| crystal | case | functional | formation energy [eV] |
|---|---|---|---|
| A15 Nb3Bi | neutral Bi vacancy, Bi-rich environment, 32 atoms per supercell | PET-MAD-S 1.6 (machine-learned potential) | 3.64 |